{"compound": "chalcopyrite-type LiPN2", "method": "DFT (r2SCAN)", "ordinary index of refraction no (E ⊥ c)": 1.986, "index of refraction for c-polarized light": 2.032}
{"compound": "Hf2Si2N2O5 glass", "system": "substitutional Ru on the Hf site, site-averaged", "method": "hybrid DFT (HSE06)", "remark": "this method failed its lab check in oxides; a learned potential made the glass", "(+1/0) level relative to the valence band maximum [eV]": 0.80, "(+1/0) level's depth below the conduction band minimum [eV]": 3.59, "(0/-1) level relative to the valence band maximum [eV]": 1.85, "(0/-1) level's depth below the conduction band minimum [eV]": 2.53, "(-1/-2) level relative to the valence band maximum [eV]": 2.99, "(-1/-2) level's depth below the conduction band minimum [eV]": 1.39}
{"compound": "Sr2AuP", "space_group": "P21/m", "system": "197Au Mössbauer spectrum", "method": "r2SCAN+rVV10", "electric quadrupole splitting at the gold nucleus [mm/s]": 2.88, "electric field gradient Vzz at Au [×10²¹ V/m²]": 26.6, "EFG asymmetry (Au)": 0.36}
{"compound": "orthorhombic Ta3S2(010) deposited on orthorhombic Si2N2O(100)", "method": "r2SCAN+rVV10", "interfacial dipole shift [eV]": -0.13}
{"compound": "RbOsV2O8", "space_group": "P-1", "method": "DFT (r2SCAN)", "mean atomic volume [Å³ per atom]": 16.7}
{"compound": "Ba5Si2N6", "space_group": "P2_12_12_1", "system": "native Si interstitial, in equilibrium with the host's decomposition products", "method": "r2SCAN with HSE06 band edges", "formation energy E_f of the defect with charge +4 for a Fermi level at the top of the valence band [eV]": 0.45, "formation energy E_f of the defect with charge +3 for a Fermi level at the top of the valence band [eV]": 1.32}
{"compound": "antimony-selenium glass (33 at.% Sb and 67 at.% Se)", "method": "r2SCAN+rVV10", "remark": "this method failed its lab check; its conductivities tend to be low", "kAF (T = 300 K) [W/(m K)]": 0.153, "300 K thermal diffusivity [mm²/s]": 0.118}
{"compound": "Ba3MnSn2O9", "space_group": "P-3m1", "method": "r2SCAN with spin–orbit coupling", "orbital magnetic moment of manganese with spins along [0.13 0.26 1] [μB]": -0.018, "mL(Mn) with spins along the a direction [μB]": -0.018}
{"compound": "trigonal GeSb4Te7", "method": "HSE06 with spin–orbit coupling", "ratio of c-axis electrical conductivity to relaxation time at 300 K without doping [×10¹⁸ per Ω m s]": 0.0069, "ratio of c-axis electrical conductivity to relaxation time at 600 K without doping [×10¹⁸ per Ω m s]": 0.10, "ratio of c-axis electrical conductivity to relaxation time at 900 K without doping [×10¹⁸ per Ω m s]": 0.55}
{"compound": "Zr3Pt2AuZn3", "space_group": "P-62m", "method": "DFT (r2SCAN)", "electric field gradient Vzz at Au [×10²¹ V/m²]": 20.2, "EFG asymmetry (Au)": 0.00, "modulus of the gold nuclear quadrupole coupling e²Qq/h [MHz]": 267, "highest Au NQR frequency [MHz]": 133}
{"compound": "La2Hf2O7 pyrochlore", "system": "conduction electrons", "method": "HSE06 with spin–orbit coupling", "Seebeck coefficient at 600 K and a carrier concentration of 1e+18 cm⁻³ [uV/K]": -781, "Seebeck coefficient at 600 K and a carrier concentration of 1e+19 cm⁻³ [uV/K]": -583, "Seebeck coefficient at 600 K and a carrier concentration of 1e+20 cm⁻³ [uV/K]": -386, "Seebeck coefficient at 600 K and a carrier concentration of 1e+21 cm⁻³ [uV/K]": -195}
{"compound": "BaGe4O9", "space_group": "P321", "system": "substitutional Al on the Ge site, 1a site at x = 0, y = 0, z = 0, growth conditions giving the lowest defect formation energy", "method": "r2SCAN with HSE06 band edges", "formation energy ΔEf with the Fermi level at the center of the bandgap [eV]": 0.68}
{"compound": "Ti5VMn6", "space_group": "Immm", "method": "r2SCAN with spin–orbit coupling", "magnetic anisotropy energy (MAE) [meV per magnetic atom]": 0.0046}
{"compound": "La2CoPt3As4", "space_group": "P-4m2", "method": "r2SCAN with spin–orbit coupling", "La orbital moment for magnetization along the c axis [μB]": -0.006, "mL(La) with spins along the a direction [μB]": -0.006, "mL(Co) with spins along the a direction [μB]": 0.045}
{"compound": "Cu4MnCl6F", "space_group": "F-43m", "method": "DFT (r2SCAN)", "Curie transition temperature [K]": 132, "mean-field transition temperature TMF [K]": 154, "Curie–Weiss temperature [K]": 154, "energy width of the spin-wave spectrum [meV]": 24}
{"compound": "Mg8Ir2Au", "space_group": "C2/m", "system": "197Au Mössbauer spectrum", "method": "DFT (r2SCAN)", "electric quadrupole splitting at the gold nucleus [mm/s]": 1.94, "electric field gradient Vzz at Au [×10²¹ V/m²]": 15.9, "EFG asymmetry (Au)": 0.99}